DFT results

* orthorhombic In2AlP3 (Cmc21), (110) facet, 11.9-Å-thick slab: vdW-DF3-opt1 E_vac − E_CBM 4.04 eV
* monoclinic Fe2P2O7 (P21/c), (010) facet, 4.9-Å-thick slab: DFT-PBEsol E_vac − E_VBM 4.86 eV
* monoclinic Co2Ag2CuRu (C2/m): SOGGA11 magnetic moment per atom 0.76 μ_B/atom
* W2S3Te (P2/m), sheet, 1 layer: PET-OMat-S+D3(BJ) (machine-learned potential) energy of cleavage 0.55 J/m2
* orthorhombic CdSiSbAs (I212121): DFT (LDA) (remark: doubtful: it includes the strain energy of another functional's geometry) ΔHf 0.03 eV atom⁻¹
* tetragonal MoCo2Ni (I-4m2), (100) facet, 5.3-Å-thick slab: DFT-PBEsol magnetic moment per atom 0.42 μ_B/atom
* tetragonal Sc3Au2Cu (P4/mmm), (101) facet, 12.6-Å-thick slab: HSE12s computed band gap 0.00 eV
* monoclinic La3IrPt (C2/m), (001) facet, 9.4-Å-thick slab: DFT-HSE06 computed band gap 0.00 eV
* tetragonal U2Rh2In (P4/mbm), neutral In vacancy, 30-atom supercell: DFT-r2SCAN average DOS within approximately ±0.4 eV of the Fermi level 1.276 states/eV per atom, spin polarization near EF 49.04 %, total spin magnetic moment of the cell 24.89 μB, largest single-site spin moment (m_max) 2.090 μB
* Tl5BiSe4 (C2/m): DFT (LDA) (remark: doubtful: it includes the strain energy of another functional's geometry) ΔHf -0.25 eV atom⁻¹
* tetragonal CaAu4Cd2 (I4/mmm): v2-sregTM average DOS within approximately ±0.2 eV of the Fermi level 0.282 states/eV per atom
* TiN, Re dopant on a Ti site, 1 out of 16: TPSS average DOS within approximately ±0.4 eV of the Fermi level 0.445 states/eV per atom
* tetragonal CrRhPt14 (P4/mmm), neutral Pt vacancy (site 1 of 5), 32-atom supercell: DFT-r2SCAN (remark: doubtful: the cells may be in different spin or electronic states, so their differences needn't come from the stated change) average DOS within approximately ±0.4 eV of the Fermi level 1.315 states/eV per atom, spin polarization near EF 12.93 %, total spin magnetic moment of the cell 6.552 μB, largest single-site spin moment (m_max) 3.063 μB
* tetragonal TmCrO4 (I41/amd), (110) facet, 5.0-Å-thick slab: DFT-r2SCAN largest single-site spin moment (m_max) 1.829 μB
* triclinic LiAlMo2O8 (P-1), Ta dopant on a Mo site (site 1 of 2), 1 out of 8: DFT-HSE06 computed maximum bandgap in the neighbourhood of the Fermi energy 2.405 eV, computed energy gap between occupied and unoccupied states 2.342 eV, total spin magnetic moment of the cell 1 μB, largest single-site spin moment (m_max) 0.800 μB
* orthorhombic TiV6Mo5 (Cmmm): DFT-r2SCAN cell volume per atom 14.4 Å³/atom
* hexagonal PtCu3 (P63/mmc), (0001) facet, 4.2-Å-thick slab: BLYP (remark: doubtful: it includes the strain energy of another functional's geometry) surface energy σ 1.09 J/m2
* rhombohedral Na2MnTeO6 (R3): EV93 largest single-site spin moment (m_max) 2.778 μB
* hexagonal Sr4Pd5Zn3 (P-6m2): r²SCAN+SOC average DOS within approximately ±0.4 eV of the Fermi level 0.365 states/eV per atom
* AlB2 (P6/mmm), F substituting for B, 1 in 36: PBEsol+D3(BJ) average DOS within approximately ±0.4 eV of the Fermi level 0.127 states/eV per atom
* cubic RhAsS (P213), (110) facet, 4.1-Å-thick slab: DFT-PBEsol computed direct band gap 0.185 eV
* monoclinic NiAuZn3 (P21/m), (010) facet, 7.3-Å-thick slab: DFT-HSE06 computed band gap 0.00 eV
* orthorhombic SrMg2Ti2O7 (Imm2), neutral Ti vacancy, pure-element reservoirs, 24-atom supercell: DFT-r2SCAN energy of formation 15.78 eV
* hexagonal Sc5Si3 (P63/mcm): rVV10 average DOS within approximately ±0.4 eV of the Fermi level 0.699 states/eV per atom
* monoclinic ordered PbS0.75Se0.125Te0.125 (P2/m), Li dopant on a Pb site (site 3 of 4), 1 out of 16: r²SCAN+rVV10 substitution energy -0.43 eV
* Ta2Co3Sn (P63/mmc), (10-10) surface, 12.9 Å film: DFT-HSE06 computed band gap 0.00 eV
* tetragonal RaAgSF (P4/nmm), (100) facet, 6.4-Å-thick slab: DFT-r2SCAN E_vac − E_CBM 1.91 eV
* corundum-type In2O3 (R-3c), H substituting for O, 1 in 24: DFT-r2SCAN computed maximum bandgap in the neighbourhood of the Fermi energy 2.114 eV, computed energy gap between occupied and unoccupied states 0.000 eV; vs measured: undoped In2O3 (corundum type, R-3c): band gap = 3.0 eV (approximate)
* orthorhombic Ta2TiC3 (Pmmm), neutral C vacancy (site 1 of 4), 48-atom supercell: DFT-HSE06 average DOS within approximately ±0.4 eV of the Fermi level 0.242 states/eV per atom
* tetragonal Nb3Si2 (P4/mbm), Au dopant on a Si site, 1 out of 12: vdW-DF-cx average DOS within approximately ±0.4 eV of the Fermi level 0.536 states/eV per atom
* tetragonal K3PtH5 (P4/mbm), Au dopant on a Pt site, 1 out of 4: DFT-r2SCAN total spin magnetic moment of the cell 1 μB, largest single-site spin moment (m_max) 0.084 μB
* PdIn, (001) surface slab, t ≈ 10 Å, outermost In atoms replaced with Cd: DFT-HSE06 average DOS within approximately ±0.2 eV of the Fermi level 0.281 states/eV per atom